Formula & Symmetry & Functional & Volume [Å³ per atom] \\
\hline
triclinic C$_{24}$H$_{32}$N$_{10}$O$_{10}$Zn & P-1 & r2SCAN+rVV10 & 9 \\
monoclinic C$_{16}$H$_{12}$N$_2$O$_5$Zn & P2$_1$ & r2SCAN+rVV10 & 10 \\
HoCuPb & P63/mmc & DFT (r2SCAN) & 22 \\
orthorhombic ScHfCu$_2$Al$_4$ & Amm2 & DFT (r2SCAN) & 16 \\
trigonal IrSeCl & P3m1 & r2SCAN+rVV10 & 21 \\
tetragonal La$_2$TcPt$_3$Si$_4$ & P-4m2 & DFT (r2SCAN) & 18 \\
KNbPSe5 & C2/m & r2SCAN+rVV10 & 28 \\
orthorhombic Y$_2$CoSn$_4$ & Amm2 & DFT (r2SCAN) & 24 \\